* Si4Ge3C in P-43m: PBEsol density of states within about 0.4 eV of the Fermi level 0.092 states/eV per atom
* AlB$_{2}$ (aluminum diboride), (10$\bar{1}$1) surface slab, about 12 Å thick, with Mn for the outermost Al: PBEsol work function 4.82 eV